Calculated properties

HSE06 run on monoclinic HfO2 (space group P21/c), C on O's site next to N on O's site, charge +2, spin 1/2, on the O site with 3 Hf at a mean 2.08 Å and the O site with 3 Hf at a mean 2.08 Å, about C1 symmetry, nucleus: O with 4 Hf at 2.07 to 2.31 Å, 4.05 Å from the atom with the most spin finished: ¹⁷O HFC principal value A_ii (lowest in magnitude) = -4.38 MHz, ¹⁷O principal hyperfine coupling constant (middle by magnitude) = -4.47 MHz, oxygen-17 hyperfine interaction tensor eigenvalue farthest from zero = -11.7 MHz, core-polarization contribution to the ¹⁷O isotropic hyperfine coupling constant = 1.70 MHz
HISS run on V_O + N near the interface of a-Al2O3 on a-InGaZnO4, 5.1 Å into the amorphous Al2O3 from interface 2 (remark: one site in one model; not checked against measurements) finished: N binding energy at fixed charge state q = 0 (free-atom reference, positive = bound) = 5.31 eV
r2SCAN run on Cu (space group Fm-3m), brittle cleavage along a (111) sheet of V solutes occupying Cu lattice sites, 4.52 V per nm² or 1 per 4 primitive cells of the plane, neutral cell, cut between atomic planes 2.06 Å apart, with V on the relaxed surface after cleaving finished: V Bader charge = 0.89 e, nearest V–Cu separation = 2.542 Å, z(V) − z(topmost host atom) = 0.28 Å, atomic magnetic moment of vanadium = 2.21 μ_B
ωB97X-D3(BJ) run on the gas-phase insertion ScCl3 + SiF2 → Sc(SiClF2)Cl2 (remark: the bond is only partly broken in the product) finished: net atomic charge of Sc in the product from Hirshfeld population analysis = 0.51 e, net atomic charge of Si in the product from Hirshfeld population analysis = 0.38 e
ωB97X-D3(BJ) run on gaseous In(OH)2⁺, singlet, cation of: dihydroxoindium finished: Hirshfeld charge on In = 1.20 e, charge on each hydroxyl ligand (Hirshfeld) = -0.10 e
r²SCAN+rVV10 run on w-AlN:Sc with Sc at 33.3% of cation sites, (0001) film at 0% biaxial strain, one quasi-random Al32Sc16N48 cell, single domain (remark: not checked against measurements) finished: elastic modulus C11 = 314 GPa, elastic modulus C12 = 152 GPa, elastic modulus C13 = 135 GPa, elastic modulus C33 = 209 GPa, elastic modulus C44 = 103 GPa
ωB97M-V//r²SCAN+rVV10 with a CCSD(T) cluster correction run on mono-H-terminated Si(111), one H per top-layer Si, etch step (*Si)3SiH + H2O(g) → (*Si)3Si(OH) + H2(g) (H2O replacing H), 1.15 nm² cell (remark: not checked against measurements) finished: reactant adsorption energy before reaction (negative means binding) = -0.11 eV, overall reaction energy, separated reactants to separated products = -0.53 eV, energy change from the separated reactants to the products as adsorbed, desorption not included = -0.57 eV, desorption energy of the product molecule = 0.05 eV
a collision-limit estimate on r²SCAN-D4//PBE0-D3(BJ) run on the gas-phase reaction [Al(SMe)3]2 → 2 Al(SMe)3 (remark: not checked against measurements) finished: log₁₀ of the upper-bound high-pressure-limit rate coefficient in s⁻¹ at 200 °C = 1.4, log₁₀ of the upper-bound high-pressure-limit rate coefficient in s⁻¹ at 300 °C = 4.5, log₁₀ of the upper-bound high-pressure-limit rate coefficient in s⁻¹ at 400 °C = 6.7
ωB97M-V with measured sublimation enthalpies and rev-vdW-DF2's formation energy of the solid run on the reaction 2 Co(acac)2(g) + 9 Al(N(CH3)2)3(g) → Co2Al9(s) + 4 CH3CHCH2(g) + 19 CH3NCH2(g) + 4 C2H4(g) + 8 HCN(g) + 8 CO(g) + 47/2 H2(g), acac: acetylacetonate (remark: this method missed its lab check) finished: Δ_rH(298 K) = 49.70 eV
transition-state theory on rev-vdW-DF2//r²SCAN+rVV10 run on amorphous MoO3 with an OH density of 4.1 nm⁻², as a model of native Mo oxide, reaction Ru(chd)(CO)3 → Ru(chd)(CO)2* + CO (Ru(chd)(CO)3 = tricarbonyl(1,3-cyclohexadiene)ruthenium), 1.46 nm² cell, gas at 10 Pa (remark: this method missed its lab check on sticking probabilities; an electron probably moves on adsorption; from a constrained structure, not a true saddle; one patch of a glass that a learned potential made; with estimated vibrations) finished: Arrhenius activation energy of the reaction from the adsorbed state at 250 °C = 1.01 eV, lg(k/s⁻¹) for the reaction starting from the adsorbed state, 250 °C = 2.8
transition-state theory on rev-vdW-DF2//r²SCAN+rVV10 run on Ru(0001) (clean surface), reaction C4H10O3P* + H2 → BuPO3H2 + H* at a full inhibitor layer of butylphosphonic acid (bound by BuPO3H2 → PC4H10O3* + ½ H2; 5.7 per nm²), 1.57 nm² cell, gas at 10 Pa (remark: r2SCAN+rVV10 missed its lab check on layers' densities and losses) finished: log10(k_rev/s⁻¹) at 250 °C = 11.8, log10 of the reaction probability at 250 °C = -9.8
HSE06 at r²SCAN's lattice run on monoclinic ZrO2, pair made of the H interstitial and a N-for-O substitution (H_i–N_O), charge 0, at a 3-fold site of O, C1 symmetry finished: H···A distance (A = nearest acceptor faced by the defect H, here O) = 2.136 Å, N–H bond length at the defect = 1.024 Å
RPBE + harmonic transition-state theory on rescaled rev-vdW-DF2 geometries and vibrations run on outward H diffusion at CoSi2(110) (Co/Si termination), 1.2 H atoms/nm², from its most stable site up to 2.15 Å deep to that on the surface, no tunneling (remark: not checked against measurements) finished: log₁₀ k (T = 200 °C, k in s⁻¹) = 13.0, log₁₀ k (T = 300 °C, k in s⁻¹) = 13.0, log₁₀ k (T = 400 °C, k in s⁻¹) = 13.0
ωB97M-V/SMD//B3LYP-D4 run on aqueous cleavage of the Si-O bond of SiF-O at a corner of the cube Si8O12, whose other corners bear H (a cluster model of SiO2) by water, 3 further explicit waters, in pure water, an alternative to the lowest path found, associative path (remark: this method missed its lab check) finished: Gibbs free energy barrier at 25 °C (largest rise from the reactants or any preceding minimum) = 65.0 kJ/mol
DD-r²SCAN run on diamond-cubic Ge, pair made of the H interstitial and substitutional C (H_i–C_Ge), net spin 1 μB at charge 0 and 0 μB at charge -1, in a metastable form at charge 0 (remark: it has rearranged away from the named sites; such values missed their lab check) finished: vertical transition energy for radiative electron capture, initial charge state 0 = 0.29 eV, optical ionization energy (vertical) for hole detrapping from charge 0 = 0.41 eV
r²SCAN+rVV10 with HSE06 band edges run on rhombohedral MoS2, Co-for-Mo substitution (Co_Mo), in the growth that favours it most, with chemical potentials relative to the elements of -0.9 eV for Co and -2.31 eV for Mo (remark: not checked against measurements) finished: formation energy at the VBM for charge state +3 = 3.71 eV, formation energy at the VBM for charge state +2 = 3.02 eV, formation energy at the VBM for charge state +1 = 2.83 eV, formation energy at the VBM for charge state 0 = 2.81 eV, formation energy at the VBM for charge state -1 = 3.46 eV, formation energy at the VBM for charge state -2 = 4.43 eV